## In₃AlGa₂S₃Se₃, free-standing 2D crystal
PET-MAD-S 1.6 (machine-learned potential) results
remark: doubtful: the cell and its end members may not have kept one structure
alloy formation energy referenced to the corresponding InGaSSe and InAlSSe sheets: -3.019 meV/atom